PbTiO3 (P21/m)
functional: r2SCAN shifted to the HSE06 gap
energy at which direct absorption first reaches 1 per micrometre: 4.15 eV
computed absorption onset relative to the band gap: 0.08 eV
energy at which direct absorption first reaches 10 per micrometre: 4.51 eV
589 nm absorption coefficient due to k-conserving transitions: 0.00 per μm
theoretical maximum power conversion efficiency of a 0.5 μm thick solar cell from direct absorption: 0.0 %

YNiGe₂ (Cmcm, No. 63)
functional: r2SCAN meta-GGA
average atomic basin volume of yttrium from Bader analysis: 15.7 Å3
average atomic basin volume of nickel from Bader analysis: 14.5 Å3
average atomic basin volume of germanium from Bader analysis: 20.1 Å3

Tl₂AgBiCl₆ (P2₁/c, No. 14)
functional: r2SCAN+rVV10
energy above the convex hull: 16 meV per atom
atomization energy per atom: 2.97 eV atom⁻¹
crystallographic density Dx: 5.54 g/cc
DFT+SOC formation energy: -1.059 eV atom⁻¹

Hg₂In₂Cl₃ (P1̄, No. 2)
functional: r2SCAN+rVV10
DOS at the Fermi level (SOC included): 0.26 per eV per atom

Fe₅B₃ (I4/mcm, No. 140)
functional: r2SCAN meta-GGA
ΔHf: -0.24 eV atom⁻¹

CaPt₂Al₄ (Pnma, No. 62)
functional: r2SCAN meta-GGA
DOS at the Fermi level (SOC included): 0.36 per eV per atom
cohesive energy Ec including the spin-orbit interaction: 4.73 eV atom⁻¹

SbI₃Cl₈ (P1̄, No. 2)
functional: r2SCAN + SOC
magnitude of the valence-band spin splitting: 0.00 meV
spin-splitting parameter α of the valence band: 0.00 eV Å
SOC-induced conduction-band spin splitting: 0.00 meV
coefficient α of the linear-in-k spin splitting in the conduction band: 0.00 eV Å

Hf3Zn2Al3 (Cmcm)
functional: r2SCAN meta-GGA
resistivity–mean free path product along the worst axis: 27.3 ×10⁻¹⁶ Ω m²

ScPd₆Sn₂ (C2/m, No. 12)
functional: r2SCAN meta-GGA
shortest Pd–Sn distance: 2.67 Å
shortest Sc–Pd distance: 2.67 Å

BaMg₂Sn₂ (P4/nmm, No. 129)
functional: r2SCAN meta-GGA
average QTAIM charge of Ba: 1.25 e
average QTAIM charge of Mg: 1.45 e
average QTAIM charge of Sn: -2.07 e

BaLaAgTe2S (Cmcm)
functional: r2SCAN+rVV10
occupied La 4f band center relative to the valence band maximum: -1.17 eV
number of 5s electrons per tellurium atom in filled states: 1.8
occupied Te 5s band center relative to the valence band maximum: -10.12 eV
number of 5p electrons per tellurium atom in filled states: 4.9
occupied Te 5p band center relative to the valence band maximum: -1.63 eV
number of 3p electrons per sulfur atom in filled states: 5.0

MnCo3C (Pm-3m)
functional: r2SCAN meta-GGA
unscreened plasma energy of the conduction electrons: 3.50 eV
ħω of the lowest plasmon: 12.60 eV
solar absorptance of an opaque sample: 47 %
luminous transmittance of a 10 nm thick film: 20 %
mean interband ε″ (800–2500 nm): 24